DFT results

At the PBEsol level, the (1 0 0) face of orthorhombic ordered GaP0.8Sb0.2 (Imm2) (film 4.0 angstroms in thickness) shows an ionization potential of 5.38 eV.

At the r²SCAN+D3(BJ) level, monoclinic HfWSe4 (Cm) shows a lattice constant a of 13.08 Å, a lattice constant b of 3.437 Å, a lattice constant c of 6.053 Å, a density of 8.396 g/cm³, a mean distance to the nearest neighbour of 2.571 Å and a β of the conventional cell of 99.69 °.

According to PBEsol, a Zr atom occupying a Hf lattice site (site 3 of 5) in monoclinic VHf5C2N4 (Cm) (on 1 of 15 sublattice sites) has a density of states within about 0.4 eV of the Fermi level of 0.299 states/eV per atom and a spin polarisation near the Fermi level of 2.61 %.

According to PBEsol+D3(BJ), the (110) surface of cubic BaCl2 (Fm-3m) (10.3 Å film) has an electron affinity of 0.59 eV.

At the r²SCAN+D3(BJ) level, a neutral S antisite on the W site (site 1 of 3) in orthorhombic ordered W0.75Mo0.25S2 (Pmm2) (24-atom supercell, referenced to the pure elements) shows a defect formation energy of 6.15 eV.

At the PBE level, monoclinic Sc2YN3 (C2/m) shows a lattice constant a of 5.699 Å, a lattice constant b of 9.875 Å, a lattice constant c of 5.693 Å, a density of 4.856 g/cm³, a mean distance to the nearest neighbour of 2.287 Å and a β of the conventional cell of 109.5 °.

At the PBEsol level, a Ga atom occupying a Si lattice site (next to 2 Si and 2 Sn) in orthorhombic ordered Si0.5Ge0.25Sn0.25 (Pmm2) (doped at 1 in 16, biaxially strained by -2.4% in the (001) plane (tetragonal {001})) (remark: doubtful: it includes the strain energy of another functional's geometry) shows a substitution energy of 0.06 eV.

According to rev-vdW-DF2, the (11-20) face of theta-TaN (film 8.8 angstroms in thickness) has a calculated band gap of 0.00 eV. In the lab, bulk TaN (ε, hexagonal B35) shows a band gap of 0 eV (a metal, no gap).

According to MACE-MPA-0 (machine-learned potential), a neutral Ta vacancy (site 1 of 2) in orthorhombic MoWTa2C4 (Amm2) (24-atom supercell, referenced to the pure elements) has a defect formation energy of 4.27 eV.

According to HSE06@PBE, the (010) surface of InGaN2 (Cm) (5.0 Å film) has an electron affinity of 4.53 eV.

According to PBE, the (1 0 1) face of tetragonal Bi2O2Se (I4/mmm) (film 11.2 angstroms in thickness) has a surface energy of 0.36 J/m².

At the r2SCAN level, the (10-10) face of hexagonal Pt2Si (P-62m) (film 22.5 angstroms in thickness) shows a density of states within about 0.2 eV of the Fermi level of 0.226 states/eV per atom.

According to PBEsol, the (0001) face of C40 TaSi2 (film 8.7 angstroms in thickness) has a work function of 4.26 eV. Experimentally, TaSi2 (P6222) has a work function of 4.71 eV (298 K).

According to PBEsol, the (1 0 0) face of tetragonal Ag3Mg (I4/mmm) (film 4.1 angstroms in thickness) has a mean distance to the nearest neighbour of 2.818 Å, a distance between the film's outermost nuclei of 2.168 Å and a shortest distance between two atoms of 2.800 Å.

According to PBE, GeSiCSn (R3m) has a density of states within about 0.2 eV of the Fermi level of 0.047 states/eV per atom.

At the r²SCAN+D3(BJ)-ATM level, Y substituting for Hf in HfZr4 (P-6m2) (25% Y) shows a density of states within about 0.4 eV of the Fermi level of 0.962 states/eV per atom.

At the TPSS level, a neutral Al antisite on the Pt site in orthorhombic Al4PtCo2Ru (Cmmm) (-1.5% biaxial strain in the (001) plane ({100} in the parent tetragonal cell), 32-atom supercell) shows a density of states within about 0.4 eV of the Fermi level of 0.392 states/eV per atom.

At the PBEsol level, the (0 1 0) face of orthorhombic WHfO4 (Pmmm) (film 10.3 angstroms in thickness) shows a work function of 3.22 eV.

According to HSEsol, an atomically thin sheet of orthorhombic ordered W0.5Mo0.5Se2 (Pmma) (1L nanosheet) has an ionization potential of 5.68 eV.

At the PET-MAD-S 1.6 (machine-learned potential) level, Pt2Cu3 (R-3m) shows an energy of formation of -0.05 eV per atom.

At the PBEsol level, the (110) surface of Cu (Fm-3m) (18.9 Å film) shows a work function of 4.44 eV. In the lab, it shows a work function of 4.48 eV (fcc, single crystal, (110) face, photoemission).

At the PBE level, a neutral Zr vacancy in rhombohedral WZrCB (R3m) (supercell of 28 atoms) shows a mean outward shift of the defect site's first shell of neighbours of -0.039 Å and a largest shift of a host atom of 0.135 Å.

According to PBEsol, the (100) surface of matlockite (PbFCl) (P4/nmm) (10.2 Å film) has a mean distance to the nearest neighbour of 2.582 Å, a distance between the film's outermost nuclei of 8.157 Å and a shortest distance between two atoms of 2.276 Å.

At the PET-OMAD-S+D3(BJ) (machine-learned potential) level, orthorhombic Ti3HfN4Cl4 (Cmm2) shows a volume of 16.2 Å³ per atom.